Calculated properties

- ordered ScZnAl0.5In0.5O4 (space group Cm, monoclinic): mBJ mean electron mass 0.42 m_e
- ordered Ge0.1Si0.9 (space group Cm, monoclinic), In_Si (site 3 of 9), site fraction 1/27: LDA (remark: doubtful: it includes the strain energy of another functional's geometry) substitution energy 0.98 eV
- ordered Sn0.25Si0.75 (space group R3m, rhombohedral), V_Si (q = 0) (next to 3 Si and 1 Sn), 28-atom supercell, Sn-rich conditions: PET-OMat-S (machine-learned potential) defect formation energy 1.71 eV
- PdPtBrCl3, 2D sheet: LDA (remark: doubtful: it includes the strain energy of another functional's geometry) energy of formation -0.51 eV/atom